Computed values

r²SCAN gives BaSr3Nb4O12 in P4/mmm, tetragonal an electrons per atom (filled shells, Ba 5p) of 5.9, a band centre from the Fermi level (filled shells, Ba 5p) of -14.22 eV, an electrons per atom (filled shells, Nb 4d) of 3.0, a band centre from the Fermi level (filled shells, Nb 4d) of -5.47 eV, an electrons per atom (filled shells, O 2p) of 5.0 and a band centre from the Fermi level (filled shells, O 2p) of -6.05 eV.
r²SCAN gives Sr2NiZn3Ga4 in P-4m2, tetragonal an electrons per atom (filled shells, Ga 4p) of 2.9 and a band centre from the Fermi level (filled shells, Ga 4p) of -2.50 eV.
r2SCAN+rVV10 gives KUS2 in R-3m, rhombohedral an electrons per atom (filled shells, K 3p) of 6.0, a band centre from the Fermi level (filled shells, K 3p) of -15.23 eV, an electrons per atom (filled shells, U 6d) of 2.1, an electrons per atom (filled shells, U 5f) of 3.0, a band centre from the Fermi level (filled shells, U 5f) of -0.88 eV and an electrons per atom (filled shells, S 3p) of 4.7.
r2SCAN+rVV10 gives Ta2PtSe4S2 in C2/m, monoclinic an electrons per atom (filled shells, Pt 5d) of 8.6, a band centre from the Fermi level (filled shells, Pt 5d) of -3.44 eV, an electrons per atom (filled shells, Ta 5d) of 3.7, an electrons per atom (filled shells, Se 4p) of 4.3, a band centre from the Fermi level (filled shells, Se 4p) of -3.22 eV and an electrons per atom (filled shells, S 3p) of 4.4.
r²SCAN gives DyMn2Si2 in I4/mmm, tetragonal an electrons per atom (filled shells, Dy 5d) of 2.3, a band centre from the Fermi level (filled shells, Dy 5d) of -2.76 eV, an electrons per atom (filled shells, Mn 3d) of 5.9, a band centre from the Fermi level (filled shells, Mn 3d) of -2.16 eV, an electrons per atom (filled shells, Si 3p) of 3.1 and a band centre from the Fermi level (filled shells, Si 3p) of -3.33 eV.
r2SCAN+rVV10 gives InGaF4 in C2/c, monoclinic an electrons per atom (filled shells, Ga 4p) of 0.6, a band centre from the valence band top (filled shells, Ga 4p) of -6.30 eV, an electrons per atom (filled shells, F 2p) of 5.5 and a band centre from the valence band top (filled shells, F 2p) of -5.02 eV.
r2SCAN+rVV10 gives C12H14F3NO4SSn in P-1, triclinic an electrons per atom (filled shells, N 2p) of 3.5, a band centre from the valence band top (filled shells, N 2p) of -4.24 eV, an electrons per atom (filled shells, H 1s) of 0.7, a band centre from the valence band top (filled shells, H 1s) of -5.22 eV, an electrons per atom (filled shells, Sn 5s) of 1.7 and a band centre from the valence band top (filled shells, Sn 5s) of -4.07 eV.
r²SCAN predicts that U2AsN2 in P-3m1, trigonal has an electrons per atom (filled shells, As 4p) of 3.4, a band centre from the Fermi level (filled shells, As 4p) of -2.25 eV, an electrons per atom (filled shells, N 2p) of 3.7 and a band centre from the Fermi level (filled shells, N 2p) of -3.86 eV.
r2SCAN+rVV10 gives CuGaI4 in I-4, tetragonal an electrons per atom (filled shells, Cu 3d) of 9.8, a band centre from the valence band top (filled shells, Cu 3d) of -1.01 eV, an electrons per atom (filled shells, Ga 4s) of 1.1, a band centre from the valence band top (filled shells, Ga 4s) of -7.56 eV, an electrons per atom (filled shells, Ga 4p) of 1.8 and an electrons per atom (filled shells, I 5p) of 5.2.
r2SCAN+rVV10 predicts that La6Ru2PtCl3 in C2/m, monoclinic has an electrons per atom (filled shells, Pt 5d) of 8.9, a band centre from the Fermi level (filled shells, Pt 5d) of -3.78 eV, an electrons per atom (filled shells, Cl 3p) of 5.4 and a band centre from the Fermi level (filled shells, Cl 3p) of -6.12 eV.
r²SCAN gives Cr3Mn3Ni16Si7 in R3m, rhombohedral an electrons per atom (filled shells, Cr 3d) of 5.0, a band centre from the Fermi level (filled shells, Cr 3d) of -1.97 eV, an electrons per atom (filled shells, Mn 3d) of 5.5, a band centre from the Fermi level (filled shells, Mn 3d) of -3.25 eV, an electrons per atom (filled shells, Ni 3d) of 8.9 and a band centre from the Fermi level (filled shells, Ni 3d) of -2.37 eV.
r2SCAN+rVV10 predicts that Y6Au2TeSe3 in C2/m has an electrons per atom (filled shells, Y 4d) of 2.1, a band centre from the Fermi level (filled shells, Y 4d) of -2.98 eV, an electrons per atom (filled shells, Au 5d) of 9.5, a band centre from the Fermi level (filled shells, Au 5d) of -5.10 eV, an electrons per atom (filled shells, Te 5s) of 1.6 and a band centre from the Fermi level (filled shells, Te 5s) of -12.72 eV.
r2SCAN+rVV10 gives Ac6CrSi2S14 in P1, triclinic an electrons per atom (filled shells, Cr 3d) of 4.7, a band centre from the valence band top (filled shells, Cr 3d) of -1.92 eV, an electrons per atom (filled shells, Ac 6d) of 1.8, an electrons per atom (filled shells, Ac 5f) of 0.4, a band centre from the valence band top (filled shells, Ac 5f) of -3.18 eV and an electrons per atom (filled shells, Si 3p) of 2.2.
r²SCAN gives Pd2ScF8 in C2/m an electrons per atom (filled shells, Pd 4d) of 8.1, a band centre from the Fermi level (filled shells, Pd 4d) of -2.66 eV, an electrons per atom (filled shells, Sc 3d) of 1.0, a band centre from the Fermi level (filled shells, Sc 3d) of -5.38 eV, an electrons per atom (filled shells, F 2p) of 5.6 and a band centre from the Fermi level (filled shells, F 2p) of -4.74 eV.
r2SCAN+rVV10 gives C30H41KO6Si in R3m, rhombohedral an electrons per atom (filled shells, C 2p) of 2.9, a band centre from the valence band top (filled shells, C 2p) of -5.82 eV, an electrons per atom (filled shells, O 2p) of 4.4 and a band centre from the valence band top (filled shells, O 2p) of -5.19 eV.
r²SCAN gives Y2Ti2O5S2 in I4/mmm an electrons per atom (filled shells, S 3p) of 4.8 and a band centre from the valence band top (filled shells, S 3p) of -1.73 eV.
r²SCAN predicts that La2Au4Ge3Bi in P-4m2 has an electrons per atom (filled shells, La 5d) of 2.1, a band centre from the Fermi level (filled shells, La 5d) of -2.65 eV, an electrons per atom (filled shells, La 4f) of 0.2, a band centre from the Fermi level (filled shells, La 4f) of -1.90 eV, an electrons per atom (filled shells, Au 5d) of 9.6 and a band centre from the Fermi level (filled shells, Au 5d) of -5.16 eV.
r2SCAN+U gives LiLa4CoO8 in Cmmm, orthorhombic an electrons per atom (filled shells, O 2p) of 4.9 and a band centre from the valence band top (filled shells, O 2p) of -2.15 eV.
r²SCAN predicts that CrAu14In in Amm2, orthorhombic has an electrons per atom (filled shells, In 5p) of 2.5 and a band centre from the Fermi level (filled shells, In 5p) of -4.33 eV.
r²SCAN gives V6Mn5Co in Immm, orthorhombic an electrons per atom (filled shells, V 3d) of 3.9, a band centre from the Fermi level (filled shells, V 3d) of -2.08 eV, an electrons per atom (filled shells, Mn 3d) of 5.8, a band centre from the Fermi level (filled shells, Mn 3d) of -2.52 eV, an electrons per atom (filled shells, Co 3d) of 7.8 and a band centre from the Fermi level (filled shells, Co 3d) of -2.36 eV.
r²SCAN predicts that La4InGa3 in R-3m has an electrons per atom (filled shells, In 5p) of 1.8, a band centre from the Fermi level (filled shells, In 5p) of -1.51 eV, an electrons per atom (filled shells, Ga 4s) of 1.2, a band centre from the Fermi level (filled shells, Ga 4s) of -5.86 eV, an electrons per atom (filled shells, Ga 4p) of 1.9 and a band centre from the Fermi level (filled shells, Ga 4p) of -1.40 eV.
r²SCAN gives Nb2FePd9 in P4/mmm, tetragonal an electrons per atom (filled shells, Nb 4d) of 4.0, a band centre from the Fermi level (filled shells, Nb 4d) of -3.67 eV, an electrons per atom (filled shells, Fe 3d) of 6.4, a band centre from the Fermi level (filled shells, Fe 3d) of -3.71 eV, an electrons per atom (filled shells, Pd 4d) of 9.2 and a band centre from the Fermi level (filled shells, Pd 4d) of -3.74 eV.
r2SCAN+rVV10 gives CsAuSnSe3 in C2/m, monoclinic an electrons per atom (filled shells, Cs 5p) of 6.0, a band centre from the valence band top (filled shells, Cs 5p) of -8.09 eV, an electrons per atom (filled shells, Au 5d) of 9.6, a band centre from the valence band top (filled shells, Au 5d) of -2.96 eV, an electrons per atom (filled shells, Sn 5s) of 1.3 and a band centre from the valence band top (filled shells, Sn 5s) of -7.87 eV.
r²SCAN predicts that TiGeSi in Fdd2, orthorhombic has an electrons per atom (filled shells, Ti 3d) of 3.1, a band centre from the Fermi level (filled shells, Ti 3d) of -1.82 eV, an electrons per atom (filled shells, Ge 4s) of 1.4, a band centre from the Fermi level (filled shells, Ge 4s) of -8.66 eV, an electrons per atom (filled shells, Ge 4p) of 2.8 and a band centre from the Fermi level (filled shells, Ge 4p) of -3.95 eV.